The band of the bend of OH bonded to Hf (one mode per cell) at the reacting site after the step O-HfCl(OH)2* + H2O → O-Hf(OH)3* + HCl (earlier: HfCl4 binds at O-H and loses Cl as HCl, then H2O replaces the grafted group's Cl with OH, releasing HCl (twice)) on alpha-cristobalite SiO2 (101) surface carrying 4.9 × 10¹⁴ single silanols/cm² (supercell cross-section 1.6 nm²) was studied in r2SCAN+rVV10 (remark: such values missed their lab check in r2SCAN+rVV10; the product may have lower forms; less sure, as it couples to atoms that were held), where its harmonic wavenumber equals 744 cm-1.